HSE06 hybrid DFT run on Si, complex of a Si interstitial and substitutional Bi, total magnetic moment 0 μB for q = +3 and 1 μB for q = +2 (remark: one charge is never the lowest (negative U); the pair isn't bound at some charges) finished: transition level above valence band (+3/+2) = 0.33 eV, transition level below conduction band (+3/+2) = 0.81 eV
optB88-vdW on rev-vdW-DF2 geometries run on clean (100) facet of TiN, ordered monolayer of the thiol C6HF5S (R-SH → RS* + ½ H2, R = pentafluorophenyl), coverage 3.2 molecules nm⁻², 2 per surface cell (remark: not checked against measurements) finished: reaction energy per molecule (from the uncoated surface and the gas, negative if favourable) = -1.92 eV
PBEsol on HSE06 geometries run on HfZrO4 (hafnium zirconium oxide) (#7), complex of an O-site vacancy and a Si-on-Hf substitution, polar orthorhombic phase, Hf and Zr in alternate (001) planes, charge +1, spin 1/2, on the O site with 2 Hf and 2 Zr at a mean 2.19 Å, about C1 symmetry, nucleus: Zr with 6 O at 2.04 to 2.26 Å, 3.49 Å from the atom with the most spin (remark: this charge is never the stable one) finished: net spin on the atom (in its Voronoi cell) = 0.224 electrons
RPBE//rev-vdW-DF2 run on surface reaction CCHCH2O_ads → CCHCHO_ads + H_ads on single-crystal Pt(111) (remark: not checked against measurements) finished: reaction energy (each species adsorbed separately) = -0.52 eV
r2SCAN ΔSCF on r2SCAN+rVV10 geometries run on OH-terminated m-HfO2(001) (7.6 bridging OH nm⁻²), Cl atom (bonded to Hf of the surface; accepting an H bond from O) of reacted AlCl3 (split into AlCl2 (on Hf and O) and Cl (on Hf)), surface concentration Γ = 0.95 nm⁻² (remark: its lab check passed, but had no case like this; other products may be lower) finished: core-level Cl 2p3/2 binding energy (from the vacuum level of the adsorbate-free surface, calibrated to one measured line) = 202.66 eV
r2SCAN meta-GGA run on non-crystalline Ga-Zn oxide of metal composition Ga:Zn = 5:1, O atom (bonded to 3 Ga; 3.39 Å from the defect) at an O vacancy holding one H (charge -1; as H on metal; the missing O was bonded to 3 Ga; nearest metals Ga at 1.8 Å, Ga at 1.8 Å, Ga at 2.5 Å, Ga at 3.4 Å and Ga at 3.7 Å) (remark: not checked against measurements; a learned potential made the glass; metals trap two of the electrons; without the cell's charged background, about 0.2 eV higher per unit of positive charge; with the core hole its sign may differ) finished: initial-state O 1s binding-energy shift (relative to its element's mean in the defect-free film) = -0.34 eV, initial-state O 1s binding-energy shift (relative to the same atom without the defect) = -0.14 eV
binary-encounter-Bethe (BEB) theory on G0W0 levels//ωB97X-D3(BJ) run on gaseous InEt2, name: diethylindium (remark: not checked against measurements) finished: total electron-impact ionization cross section at 8 eV = 0.251 Å², total electron-impact ionization cross section at 10 eV = 0.918 Å², total electron-impact ionization cross section at 12 eV = 1.65 Å², total electron-impact ionization cross section at 15 eV = 3.65 Å², total electron-impact ionization cross section at 20 eV = 7.55 Å², total electron-impact ionization cross section at 30 eV = 12.9 Å²
HSE06 on r2SCAN geometries run on a-InGaZnO (In:Ga:Zn = 5:1:6), O atom (bonded to 1 In and 3 Zn; 2.85 Å from the defect) at interstitial H (charge -1; as a hydroxyl; nearest metals Zn at 2.3 Å, Zn at 2.4 Å, Zn at 2.5 Å, In at 2.5 Å and Zn at 2.8 Å) (remark: such values missed their lab check; a learned potential made the glass; it may ionize in a larger cell; metals trap two of the electrons, and in HSE06 such forms are almost never as stable as charge +1) finished: quadrupole coupling C_Q of ¹⁷O = -1.14 MHz
harmonic transition-state theory on rev-vdW-DF2 run on the reaction Si2Cl6* → 2 SiCl3* on Mo/Si-terminated tetragonal MoSi2(110) (remark: this method missed its lab check on barriers; the barrier may be too low, as DFT didn't follow the whole path; it probably has a faster way to split) finished: log10 of the forward rate constant in s⁻¹ (200 °C) = 10.2, log10 of the forward rate constant in s⁻¹ (300 °C) = 10.6, log10 of the forward rate constant in s⁻¹ (400 °C) = 10.9, log10 of the backward rate constant in s⁻¹ (300 °C, per site at unit coverages) = 0.3, log10 of the reaction probability per collision from the gas (300 °C) = 0.0
rev-vdW-DF2 run on (101) surface of α-cristobalite SiO2 with 4.9 Q³ silanols/nm², band of the antisymmetric Mo-Cl stretch of Cl bonded to Mo (one mode per cell) at the reacting site after the step O-MoCl4* + AlMe3 → O-MoMeCl3* + AlMe2Cl (earlier: MoCl5 binds at O-H and loses Cl as HCl), 1.6 nm² supercell (remark: such values missed their lab check in r2SCAN+rVV10; the product may have lower forms; less sure, as it couples to atoms that were held) finished: harmonic wavenumber = 372 cm-1
optB88-vdW//rev-vdW-DF2 run on *CH3CNCH3 → *CH3NCCH2 + *H on Ni2Al3(10-11) (Al-terminated) (remark: not checked against measurements) finished: reaction energy (each species adsorbed separately) = -0.19 eV
HISS run on Cl on O's site in amorphous Ga-Zn oxide (Ga:Zn = 2:1) (remark: a learned potential made the glass; not checked against measurements; a lower hop is often missed; one hop doesn't show how mobile it is) finished: standard deviation over sites of the lowest single-hop barrier (charge +1, Cl moves to another place) = 0.97 eV
DFT (PBEsol) run on clean Mo(110), band of the antisymmetric C-H stretch of CH3 bonded to three Mo (one mode per cell) at the reacting site before the step Me* → CH2* + H* (earlier: Me is adsorbed alone), 1.1 nm² supercell finished: mean length of the stretching bonds = 1.137 Å
r2SCAN molecular dynamics run on WS2 monolayer, one impact of a neutral 25 eV Ar atom, normal incidence, impact line 1.08 Å from a top S atom and 1.12 Å from a W atom 1.6 Å below the top, slab at 0 K (remark: not checked against measurements; one trajectory, not a mean) finished: kinetic energy of the reflected Ar = 5.21 eV, share of its energy that the reflected Ar keeps = 20.8 %, exit angle of the reflected Ar (from the normal) = 5 degrees, scattering angle of the reflected Ar (from its incident direction) = 175 degrees
r2SCAN+rVV10 run on OH/c(2×2)-Cl/Cu(100), θ(Cl) = 0.5 ML in fourfold hollow sites, molecular adsorbate, areal density 0.99 nm⁻² finished: deformation energy of the surface = 0.75 eV, deformation energy of the adsorbate = 0.01 eV, interaction energy of the deformed adsorbate and surface = -3.13 eV, nonlocal dispersion term of the adsorption energy = -0.16 eV, zero-point energy change on adsorption = 0.16 eV, highest harmonic wavenumber of the adsorbate = 3688 cm-1
HSE06 on r2SCAN geometries run on amorphous In-Ga oxide (In:Ga = 1:1), Ga atom (bonded to 4 O; to 5 O without the defect; 2.27 Å from the defect) at an O vacancy holding one H (charge -1; as H on metal; the missing O was bonded to 2 In and 2 Ga; nearest metals Ga at 1.9 Å, In at 2.1 Å, In at 2.2 Å, Ga at 2.3 Å and Ga at 3.6 Å) (remark: such values missed their lab check; a learned potential made the glass; metals trap two of the electrons, and in HSE06 such forms are almost never as stable as charge +1) finished: quadrupole coupling C_Q of ⁷¹Ga = 32.5 MHz
RPBE//rev-vdW-DF2 run on the reaction SiHCl2* → SiCl2* + H* on Ni/Si-terminated NiSi(010) (axes b < a < c) finished: activation barrier from the adsorbed reactant = 0.26 eV
ωB97M-V//ωB97X-D3(BJ) run on gaseous Mo(NCMe)2, name: bis(acetonitrile)molybdenum (remark: the singlet is spin-contaminated, so the true gap is probably about twice this) finished: electronic energy of the singlet relative to the triplet = 0.33 eV
DFT-LDA run on Si-substituted Pca2₁ Hf0.75Zr0.25O2, 3.12% of cation sites, unstressed, one Hf23Zr8SiO64 special quasi-random structure, single-domain, long axis labelled 1, positive 3 along the polarization relative to the fluorite parent phase (remark: not checked against measurements) finished: piezoelectric constant e33 = -1.65 C/m², piezoelectric constant e31 = -1.67 C/m², piezoelectric constant e32 = -1.55 C/m², piezoelectric constant e15 = -0.31 C/m², piezoelectric constant e24 = 0.79 C/m²
r2SCAN+rVV10 on rev-vdW-DF2 geometries run on clean monoclinic ZrO2(001), ordered monolayer of the sulfonic acid C6H6O3S (R-SO3H → RSO3* + H*, R = phenyl, H* on a surface anion), coverage 3.73 molecules nm⁻², 1 per surface cell (remark: this kind of calculation missed its lab check; such changes were mostly too negative; the surface may rebuild to a lower form; includes a rearrangement of the surface) finished: change in work function on coating (the step in the vacuum level, with no band bending) = -2.06 eV
rev-vdW-DF2 run on SiH2I adsorbed on Si-terminated C54-TiSi2(111) precovered with 8.8 Br per nm², 1.36 nm² cell (remark: the surface itself rearranges; an adsorbed state may be short-lived; the layer has a lower arrangement that the search missed; the search may have missed a lower arrangement of the layer; may include a further rebuilding of the surface; the layer is metastable) finished: shortest bond from adsorbate Si to surface Si = 2.40 Å, Si-H bond length within the adsorbate = 1.49 Å, Si-I bond length within the adsorbate = 2.47 Å
r2SCAN meta-GGA run on amorphous In-Ga oxide (In:Ga = 2:1), In atom (bonded to 6 O; to 5 O without the defect; 3.66 Å from the defect) at an O vacancy (charge +2; the missing O was bonded to 3 In and 1 Ga; nearest metals In at 2.3 Å, Ga at 2.4 Å, In at 2.5 Å, In at 3.2 Å and Ga at 3.5 Å) (remark: such values missed their lab check, which had only other elements; a learned potential made the glass) finished: quadrupole coupling C_Q of ¹¹⁵In = 172 MHz, field-gradient asymmetry η = 0.46
TASK on r2SCAN geometries run on α-Ga2O3:F (R-3c) with 1.04% of O replaced by F (6.5 × 10^20 cm^-3), periodic dopants in the neutral charge state, lattice vectors of the r2SCAN-relaxed undoped host, spin-orbit effects omitted (remark: not checked against measurements) finished: Fermi level above the conduction band edge (undoped host with as many electrons in rigid bands) = 0.822 eV, density of states at the Fermi level (undoped host with as many electrons in rigid bands) = 1.4e+21 per eV per cm³
LAK on r2SCAN+rVV10 geometries run on Ti-substituted 2H-MoS2 (P63/mmc, 12.5% of the Mo sublattice, 2.3×10²¹ dopants/cm³), bulk layered structure, periodically repeated neutral impurities, r2SCAN+rVV10 lattice of the pure host, spin-orbit coupling not included (remark: not checked against measurements) finished: shift on doping of the lowest level into which the valence band edge splits = -0.612 eV, spectral weight of the lowest level into which the valence band edge splits = 20 %, shift on doping of the second-lowest level into which the valence band edge splits = 0.451 eV, spectral weight of the second-lowest level into which the valence band edge splits = 78 %
PBEsol on HSE06 geometries run on 4H-SiC, Be-on-Si substitution, 4H polytype, charge 0, spin 1, on the hexagonal site of Si, about Cs symmetry, nucleus: Si with 4 C at 1.87 to 1.90 Å, 1.87 Å from the atom with the most spin, mean of 2 alike, the higher in isotropic coupling's size of 2 such (remark: the isotropic part lacks core polarization) finished: isotropic ²⁹Si hyperfine coupling a = 7.02 MHz, axial ²⁹Si hyperfine coupling b (A∥ = a + 2b) = -0.73 MHz
BEEF-vdW on rev-vdW-DF2 geometries run on bare WC(0001), ending in W, ordered monolayer of the carboxylic acid C7H6O2 (R-COOH → RCOO* + ½ H2, R = phenyl), coverage 3.9 molecules nm⁻², 2 per surface cell (remark: this kind of calculation missed its lab check; such changes were mostly too negative; a carboxylate has bent over, and binds through its carbon too; a ring has leant over, and binds through its carbons) finished: change in work function on coating = -1.34 eV
HSE06 on r2SCAN geometries run on amorphous Ga-Zn oxide (Ga:Zn = 1:1), Ga atom (bonded to 4 O; 3.19 Å from the defect) at interstitial H (charge -1; as H on metal; nearest metals Zn at 1.7 Å, Ga at 1.8 Å, Zn at 3.1 Å, Zn at 3.2 Å and Ga at 3.2 Å) (remark: such values missed their lab check; a learned potential made the glass; usually not the lowest form at this charge) finished: quadrupole coupling C_Q of ⁷¹Ga = 17.7 MHz
HSE06 hybrid DFT run on beta-Ga2O3 (C2/m), Fe on Ga's site next to Mg on Ga's site, charge 0, spin 2, on the Ga site with 6 O at a mean 2.00 Å and the Ga site with 6 O at a mean 2.00 Å, about C1 symmetry, nucleus: Fe with 6 O at 1.79 to 2.10 Å, part of the defect and with the most spin (remark: transition-metal guests' couplings missed their lab check; the orbital term is left out, and may be large) finished: principal ⁵⁷Fe hyperfine value (smallest in size) = -10.6 MHz, principal ⁵⁷Fe hyperfine value (middle in size) = -18.2 MHz, principal ⁵⁷Fe hyperfine value (largest in size) = -22.4 MHz, core-polarization part of the isotropic ⁵⁷Fe hyperfine coupling = -31.3 MHz
r2SCAN meta-GGA run on trigonal W2C (tungsten carbide) (#162), Pt-on-C substitution, lowest-energy inequivalent site finished: Bader charge of Pt = -1.25 e, magnetic moment of Pt = 0 μB, relaxation volume = 15.0 Å³, shortest Pt-W distance = 2.38 Å
r2SCAN meta-GGA run on amorphous InGaZnO4 (cooled at 3 K/ps), 96 O atoms, defect-free, quenched sample 6 (remark: not checked against measurements; a learned potential made the glass) finished: mean initial-state O 1s binding-energy shift (of the 4 bonded to 2 In and 2 Zn, relative to the mean of all) = -0.09 eV, mean initial-state O 1s binding-energy shift (of the 5 bonded to 3 In and 1 Ga, relative to the mean of all) = 0.12 eV, mean initial-state O 1s binding-energy shift (of the 3 bonded to 3 In and 1 Zn, relative to the mean of all) = -0.34 eV, mean initial-state O 1s binding-energy shift (of the 8 bonded to 1 In and 2 Ga, relative to the mean of all) = 0.22 eV, mean initial-state O 1s binding-energy shift (of the 14 bonded to 1 In, 1 Ga and 1 Zn, relative to the mean of all) = -0.10 eV, mean initial-state O 1s binding-energy shift (of the 10 bonded to 1 In, 1 Ga and 2 Zn, relative to the mean of all) = 0.04 eV
r2SCAN-D4/SMD//B3LYP-D4 run on Si-C oxidation in Si(OH)F2-CH2SiH3 (SiC or SiCO cluster model) by H2O2, aqueous, stepwise oxidation mechanism, 3 additional explicit waters, etchant concentration 1 mol/L (remark: this method missed its lab check) finished: Gibbs energy barrier at 25 °C (largest rise from the reactants or any minimum reached first) = 80.2 kJ/mol, log10 of the Eyring rate per bond in s⁻¹ (25 °C, 1 mol/L of etchant) = -1.3
HSE06 on r2SCAN geometries run on non-crystalline In-Zn oxide of metal composition In:Zn = 5:1, O atom (bonded to 4 In; 3.35 Å from the defect) (the lower in coupling of 2 such) at an O vacancy with one H 3.7 Å away (charge -1; as H on metal; the missing O was bonded to 3 In; the metals nearest to the vacant site are In at 1.9 Å, In at 2.0 Å, In at 2.4 Å, In at 2.7 Å and Zn at 4.0 Å) (remark: such values missed their lab check; a learned potential made the glass; the structure isn't a minimum in HSE06; it may ionize in a larger cell; metals trap two of the electrons, and in HSE06 such forms are almost never as stable as charge +1) finished: quadrupole coupling C_Q of ¹⁷O = 1.38 MHz